Task: estimate the PET-MAD-S 1.6 (machine-learned potential) result for GaAl2Br9 (P-3m1).
Answer: atomic volume 32.1 Å^3/atom

Task: estimate the DFT-PBEsol result for Sr5Cd4Al (P4/mmm).
Answer: lowest q = 0 optical phonon frequency ν_opt (minus sign if imaginary) 33.92 cm-1

Task: estimate the revPBE result for Cs2Zn3N2S (P6/mmm).
Answer: calculated lowest direct bandgap 0.804 eV

Task: estimate the PW91 result for a two-dimensional (2D) nanosheet of MoS2 (in the MoSe2 lattice).
Answer: conduction band minimum below the vacuum level 5.01 eV

Task: estimate the DFT (LDA) result for SnO (Cmc21).
Answer: harmonic mean of the directional hole effective masses 0.896 m_0

Task: estimate the DFT-PBEsol result for HfTi2VO8 (Pm).
Answer: atomic volume 10.7 Å^3/atom

Q: What does rigid-ion Morse (force field) give for Mg3Zn2O5 (R-3m) (biaxial ε_∥ = -4.5%, (0001) plane)?
A: The atomic volume is 8.8 Å^3/atom.

Task: estimate the DFT-PBEsol result for ZrTa5C6 (P2/m) (-2% biaxial strain in the (001) plane).
Answer: a-axis length 5.370 Å, unit cell dimension b 3.103 Å, cell length c 7.867 Å, density 13.53 g/cm3, avg. NN distance r_NN 2.206 Å and shortest Ta–neighbor distance in the first coordination shell 2.191 Å

Task: estimate the DFT (LDA) result for Sn2AsF (Pmn21).
Answer: atomic volume 24.0 Å^3/atom

Task: estimate the PET-OMat-S (machine-learned potential) result for InGaSb2 (P3m1).
Answer: compression modulus 39 GPa

Q: What does DFT-PBEsol give for ScMnNi2P2 (Pmn21) (biaxial ε_∥ = +2%, (001) plane)?
A: The density of electronic states g(E) within roughly 0.4 eV on either side of the Fermi level is 0.550 states/eV per atom, the spin polarization ratio near the Fermi energy is 4.51 %, the highest spin moment of any atom is 3.192 Bohr magnetons, the ΔE vs. the undeformed cell is 6.960 meV per atom and the average in-plane stress (tensile positive) is 4.408 GPa.

Q: What does DFT-PBEsol give for AuCo2Sn (P-6m2) (spins ferromagnetic)?
A: The a-axis length is 3.995 Å, the cell length c is 4.678 Å, the density is 11.13 g/cm3 and the avg. NN distance r_NN is 2.451 Å.

Task: estimate the DFT (LDA) result for MoSTe (P63mc).
Answer: atomic volume 19.9 Å^3/atom

Q: What does SCAN give for Al5PSb4 (R3m) (remark: doubtful: it includes the strain energy of another functional's geometry)?
A: The E_form is -0.26 eV atom⁻¹.

Task: estimate the DFT-PBE result for TaNbO5 (C2/m).
Answer: E_form -2.77 eV atom⁻¹

Q: What does PET-OMat-S (machine-learned potential) give for Al4TeSeS2 (Pm)?
A: The E_form is -0.62 eV atom⁻¹.

Q: What does DFT-PBE give for W3Ti2 (Fmmm)?
A: The atomic volume is 16.4 Å^3/atom.

Q: What does MACE-MPA-0 (machine-learned potential) give for Ba3ZrHf2O9 (P-3m1)?
A: The single-crystal elastic constant C44 is 98.67 GPa.

Q: What does optB88-vdW give for Ta2NbCN2 (Cm) (Cm order with 44% unlike pairs)?
A: The density of electronic states g(E) within roughly 0.4 eV on either side of the Fermi level is 0.232 states/eV per atom.

Task: estimate the TPSS result for InMnO3 (P63/mmc) (-2.4% biaxial strain in (0001), no Poisson relaxation) (remark: not the ground state).
Answer: total magnetic moment per atom 0.74 Bohr magnetons per atom

Q: What does DFT-PBEsol give for Li4CaCdSn2 (R-3m) (remark: doubtful: it includes the strain energy of another functional's geometry)?
A: The E_form is -0.41 eV atom⁻¹.

Q: What does DFT-PBEsol give for FePtPdNi (Pmmm)?
A: The atomic volume is 13.1 Å^3/atom.

Q: What does r²SCAN+rVV10+SOC give for YSc2In2N5 (Imm2)?
A: The atomic volume is 12.5 Å^3/atom.

Q: What does DFT (LDA) give for GeInSbS4 (I-4m2) (remark: doubtful: it includes the strain energy of another functional's geometry)?
A: The E_form is -0.36 eV atom⁻¹.

Q: What does DFT-PBEsol give for AlGa2N3 (Imm2) (+1.5% biaxial strain in the (001) plane)?
A: The maximum first-shell bond length around gallium is 1.964 Å and the ε_zz (z normal to the (001) plane) is -1.690 %.

Task: estimate the DFT (r2SCAN) result for Ga6Al2P7As (P3m1).
Answer: harmonic mean of the directional hole effective masses 0.343 m_0

Q: What does PBE+U give for PbGeTi2O6 (I4mm)?
A: The atomic volume is 14.0 Å^3/atom.

Q: What does DFT-PBEsol give for InGa2AlAs4 (P-4m2) (-3.6% uniaxial strain along [100], other dimensions held)?
A: The lowest q = 0 optical phonon frequency ν_opt (minus sign if imaginary) is 46.32 cm-1.

Q: What does LDA (VWN) give for AgCu2Sn (Fm-3m) (biaxial ε_∥ = +4.5%, (111) plane)?
A: The density of electronic states g(E) within roughly 0.2 eV on either side of the Fermi level is 0.253 states/eV per atom.

Task: estimate the Stillinger-Weber (force field) result for Cd2ZnSTe2 (Imm2) (+2% biaxial strain in (001), no Poisson relaxation).
Answer: ΔE vs. the undeformed cell 7.835 meV per atom and average in-plane stress (tensile positive) 2.138 GPa

Q: What does MACE-MPA-0 (machine-learned potential) give for RuIr3Ni2Si3 (P3m1)?
A: The arithmetic mean of the Voigt and Reuss shear moduli is 36.81 GPa, the E_VRH is 103.7 GPa, the single-crystal elastic constant C11 is 260.1 GPa, the single-crystal elastic constant C12 is 186.7 GPa, the single-crystal elastic constant C13 is 159.1 GPa and the single-crystal elastic constant C33 is 205.7 GPa.

Q: What does DFT-PBE give for alpha-BiFeO3?
A: The highest spin moment of any atom is 3.701 Bohr magnetons.
In experiments on BiFeO3 (R3c), the ordered moment is 3.75 μB (R3c, for Fe).